crystal	functional	remark	result
tungsten diselenide monolayer with an amorphous Be0.9Ti0.1O1.1 overlayer	r2SCAN meta-GGA	a learned potential made the glass; this method failed its lab check	insulator density 2.535 g/cm³; insulator's optical permittivity 2.956
tetragonal niobium tetratelluride (110)/tetragonal CsAgO (110) stack	r²SCAN+rVV10	this method failed a lab check: work of separation	work of separation 0.17 J/m²